Calculated properties

Q: What does DD-PBE0 on HSE06 geometries give for the Cl–Si complex (Cl_O–Si_Al) in α-Al2O3 (charge -1, spin 1/2, about C1 symmetry, nucleus: Al with 6 O at 1.87 to 2.21 Å, 2.48 Å from the atom with the most spin)?
A: The quadrupole coupling eQVzz/h of ²⁷Al is 0.83 MHz and the net spin on the atom (in its Voronoi cell) is 0.048 electrons.

Task: estimate the r²SCAN on HSE06 geometries result for a Zr-for-Al substitution (Zr_Al) in wurtzite AlN (P6_3mc) (charge 0, spin 1/2, about Cs symmetry, nucleus: Al with 4 N at 1.87 to 1.92 Å, 3.01 Å from the atom with the most spin).
Answer: quadrupole coupling eQVzz/h of ²⁷Al -2.54 MHz and net spin on the atom (in its Voronoi cell) 0.013 electrons